{"compound": "HgCu", "space_group": "R-3m", "method": "vdW-DF-cx", "density of states within about 0.4 eV of the Fermi level [states/eV per atom]": 0.264}
{"compound": "ordered Ba0.5Sr0.5In0.75Ga0.25Al", "space_group": "I4mm, no. 107", "method": "DFT (PBEsol)", "density of states within about 0.4 eV of the Fermi level [states/eV per atom]": 0.362, "shear modulus (Hill average) [GPa]": 19.39, "Young's modulus (Hill average) [GPa]": 48.71, "highest zone-centre vibration of the computed cell [cm⁻¹]": 247.1, "energy of mixing from BaSrGa2Al2 and BaSrIn2Al2 in the P4mm structure [meV/atom]": 7.603, "Poisson's ratio (Hill average)": 0.256}
{"compound": "intermetallic YNi3Al4", "space_group": "Im-3m, no. 229", "method": "DFT (r2SCAN)", "density of states within about 0.4 eV of the Fermi level [states/eV per atom]": 0.882}
{"compound": "intermetallic V6Mn4CoPd", "space_group": "I4/mmm, no. 139", "method": "DFT (r2SCAN)", "remark": "doubtful", "density of states within about 0.4 eV of the Fermi level [states/eV per atom]": 0.754, "spin polarisation near the Fermi level [%]": 17.65, "shear modulus (Hill average) [GPa]": 71.68, "Young's modulus (Hill average) [GPa]": 173.6, "highest zone-centre vibration of the computed cell [cm⁻¹]": 294.3, "largest spin moment on one atom [μB]": 2.843}